Calculated properties

triclinic FeIrO5 [P-1] by HSE06 hybrid DFT → largest absolute integrated magnetization in any Fe atomic sphere 3.89 Bohr magnetons, largest absolute integrated magnetization in any Ir atomic sphere 0.48 Bohr magnetons, largest absolute integrated magnetization in any O atomic sphere 0.26 Bohr magnetons